Computed values

r2SCAN gives TiZrGeSi3 (space group C222) a volume of 15.8 Å³/atom.
MACE-MPA-0 (machine-learned potential) predicts that the point defect Se(P) (site 5 of 6) in monoclinic In4Ga3P6As (space group Cm) (1 out of 12) has a substitution energy of -0.24 eV.
PBE predicts that the (111) surface of Ni3In (space group Pm-3m) (4.3 Å film) has a surface energy of 1.25 J/m2.
HSE03 predicts that monoclinic Sc2TiSiO7(010) (space group Cm) (t_film = 13.0 Å) has a computed band gap of 5.37 eV.
PBE gives orthorhombic LaPt2GeSi(010) (space group Pmm2) (t_film = 15.1 Å) (remark: doubtful: it includes the strain energy of another functional's geometry) a surface energy of 1.08 J/m2.
HSE06@PBE gives beta-trigermanium tetranitride(0001) (space group P63/m) (t_film = 7.8 Å) an ionization potential of 6.78 eV.
r2SCAN+rVV10 predicts that monoclinic VCrP2Se8 (space group C2) has a lattice constant a of 11.51 Å, a lattice constant b of 7.692 Å, a lattice constant c of 6.439 Å, a density of 4.643 g/cm³, a mean distance to the nearest neighbour of 2.264 Å and a β of the conventional cell of 91.42 °.
PBE+D3 predicts that a two-dimensional structure of rhombohedral CdSnS2 (cadmium tin sulfide) (space group R3m) (number of layers: 2) (remark: doubtful) has an electron affinity of 4.32 eV.
MS2 gives tetragonal ordered AlAs0.5P0.5 (space group P-4m2) an energy of mixing from AlP and AlAs in the F-43m structure of 8.116 meV/atom.
BLYP predicts that corundum-type dititanium trioxide(10-11) (t_film = 6.3 Å) has a work function of 3.33 eV. Measurements on Ti2O3 (R-3c) find a work function of 3.9 eV (single crystal, (10-12) face, UHV cleaved).
r2SCAN+D3(BJ) gives a two-dimensional structure of hexagonal ordered GaSe0.5S0.5 (space group P63mc) (number of layers: 2) (remark: doubtful) an electron affinity of 4.13 eV.
revPBE predicts that a sheet of WMoSO3 has an energy of mixing from WMoO4 and WMoS4 as such sheets of 34.88 meV/atom.
PBE predicts that monoclinic Sc5AlN6 (scandium aluminum nitride) (space group C2/m) has a shear modulus (Hill average) of 148.1 GPa, a Young's modulus (Hill average) of 357.4 GPa and a Poisson's ratio (Hill average) of 0.206.
MACE-MPA-0 (machine-learned potential) gives a (001) slab of tetragonal ZrAgGe (zirconium silver germanide) (space group I4/mmm) (t_film = 21.5 Å) a surface energy of 1.42 J/m2.
PBE gives tetragonal Nb2SiC (space group P4/mmm) a density of states within about 0.4 eV of the Fermi level of 0.522 states/eV per atom and an energy of mixing from NbC and NbSi in the Fm-3m structure of 408.5 meV/atom.
PBE gives a (001) slab of cubic platinum (Pt) (space group Fm-3m) (t_film = 6.0 Å) a mean distance to the nearest neighbour of 2.759 Å, a distance between the film's outermost nuclei of 3.834 Å and a shortest distance between two atoms of 2.759 Å.
PBE predicts that A-type yttrium sesquioxide(11-20) (space group P-3m1) (t_film = 11.0 Å) has an electron affinity of 1.55 eV. In the lab, Y2O3 (Ia-3) shows an electron affinity of 1.84 eV.
PBE+D3(BJ) predicts that the point defect Bi(S) (site 6 of 8) in triclinic NbWMo2S8 (niobium tungsten molybdenum sulfide) (space group P1) (1 out of 16) has a lattice constant a of 3.185 Å, a lattice constant b of 5.490 Å, a lattice constant c of 12.89 Å, a mean distance from the doped site to its 3 nearest neighbours of 2.938 Å and a change in volume per atom of 3.707 %.
PBE predicts that C54-titanium disilicide(010) (t_film = 6.2 Å) has a surface energy of 1.85 J/m2.
PBEsol gives a (10-10) slab of trigonal palladium ditelluride (PdTe2) (space group P-3m1) (t_film = 7.0 Å) a work function of 4.80 eV.
PBE predicts that Zr12MnNiTe4 (space group P-62m) has a volume of 21.3 Å³/atom.
PBEsol predicts that a two-dimensional structure of trigonal MoSeTe (space group P-3m1) (1-layer-thick film) has an electron effective mass of 0.58 m_e.
r2SCAN gives the (100) surface of TiFeB2 (space group Pmn21) (9.1 Å film) (remark: not the ground state; doubtful) a work function of 4.15 eV.
PBEsol gives the point defect Cu(Mn) in rhombohedral MnFeTi2O6 (manganese iron titanium oxide) (space group R3) (1 out of 4) a lattice constant a of 5.033 Å, a lattice constant c of 13.81 Å, a mean distance from the doped site to its 6 nearest neighbours of 2.181 Å and a change in volume per atom of -0.203 %.
PBE+D3 predicts that a sheet of Sb2Se3 (space group Pnma) (1 layer) has a computed smallest direct gap of 0.861 eV. When bulk Sb2Se3 (orthorhombic, Pnma) is measured, the smallest direct gap is 1.17 eV (298 K).
PBE gives Zr substituting for Ta in K2TaNbO6 (space group Pm) (1 in 4) a computed widest gap near the Fermi level of 1.985 eV and a computed gap between filled and empty levels of 0.000 eV. In experiments on undoped KTa0.5Nb0.5O3 (alloy), the band gap is 3.6 eV.
GLLB-SC gives a two-dimensional structure of Mo3SeS5 a computed band gap of 2.41 eV.
r2SCAN predicts that the point defect Zr(Sc) in orthorhombic ScCuSTe (space group Pmm2) (1 out of 8) has a substitution energy of 0.94 eV.
r2SCAN predicts that ZnCuAl4O8 (space group F-43m) has a magnetic moment of 0.07 μB/atom.
PET-MAD-S 1.6 (machine-learned potential) predicts that rhombohedral ordered Ga0.5Al0.5Sb(11-20) (space group R3m) (t_film = 4.3 Å) has a surface energy of 0.52 J/m2.
PBE predicts that a (010) slab of monoclinic TiPdSi2 (titanium palladium silicide) (space group P21/m) (t_film = 7.0 Å) has a density of states within about 0.2 eV of the Fermi level of 0.597 states/eV per atom.
r2SCAN+rVV10 predicts that a (010) slab of monoclinic HfCoNiSi2 (hafnium cobalt nickel silicide) (space group C2/m) (t_film = 7.4 Å) has a work function of 4.76 eV.